DFT results

Q: What does DFT-PBEsol give for the L12 Pt3Mn(111) surface (8.9 Å film) (remark: doubtful)?
A: The density of states within about 0.2 eV of the Fermi level is 0.977 states/eV per atom and the spin polarisation near the Fermi level is 4.18 %.

Q: What does DFT-PBEsol give for Li2AgIn in F-43m?
A: The density of states within about 0.4 eV of the Fermi level is 0.332 states/eV per atom.

Task: estimate the DFT-PBEsol result for HfTa4C5 in C2/m.
Answer: lattice constant a 10.49 Å, lattice constant b 3.163 Å and lattice constant c 7.751 Å

Q: What does PBE0@PBE give for a thin film exposing the (001) face of AgCl (about 11 Å thick, with Na for the outermost Ag)?
A: The electron affinity is 2.15 eV.

Task: estimate the DFT-r2SCAN result for a chlorine substitutional on carbon (Cl_C) in Zr2CN in R-3m (1 in 8).
Answer: density of states within about 0.4 eV of the Fermi level 0.259 states/eV per atom

Q: What does vdW-DF2 give for the (11-20) surface of MgSnSSe in R3m (5.9 Å film)?
A: The electron affinity is 3.27 eV.

Task: estimate the rev-vdW-DF2 result for In2BrI in Amm2.
Answer: lattice constant a 4.745 Å, lattice constant b 4.685 Å, lattice constant c 12.52 Å, density 5.206 g/cm³, mean distance to the nearest neighbour 3.131 Å and mean spacing of the layers 6.262 Å

Q: What does DFT-PBEsol give for Al4GaInN6 in Cm?
A: The formation energy is -1.08 eV/atom.

Task: estimate the DFT (LDA) result for a nanosheet of BiSb3S3Te3 in Cm (2 layers) (remark: doubtful).
Answer: ionization energy 6.07 eV

Q: What does DFT-PBEsol give for the ZrHf5N6(100) surface in C2/m (6.8 Å film) (remark: doubtful)?
A: The work function is 2.34 eV.

Q: What does DFT-r2SCAN give for Ge2SeTe in Cm?
A: The calculated widest gap near the Fermi level is 0.517 eV and the calculated gap between filled and empty levels is 0.517 eV.

Task: estimate the DFT-PBE result for a (100) film of SnSiO4 (about 9 Å thick (on the ordered crystal's own axes)).
Answer: lattice constant a 4.526 Å, lattice constant b 5.974 Å, mean distance to the nearest neighbour 1.767 Å and height between the outermost atoms 8.826 Å